Calculated properties

formula, symmetry, system, functional, change in net spin moment caused by a single vacancy [μ_B]
La2IrSi3, C222_1, neutral La monovacancy (V_La), r2SCAN+rVV10, 0.00
lithium orthotantalate, I-43m, neutral Ta monovacancy (V_Ta), r2SCAN, 1
GaGeSe, R-3m, neutral Ga monovacancy (V_Ga), r2SCAN, 0.00
Zr5Pt2In4, Pnma, neutral In monovacancy (V_In), r2SCAN, 0.00
Sr2MnTiO6, P4/mmm, neutral O monovacancy (V_O), PBEsol, 0.00
Zr3BN, Cmcm, neutral N monovacancy (V_N), r2SCAN, 0.00
NiTi17N18, P4/mmm, neutral N vacancy, r2SCAN, 0.00
Sr3AsN, Pnma, neutral N monovacancy (V_N), r2SCAN, 0.00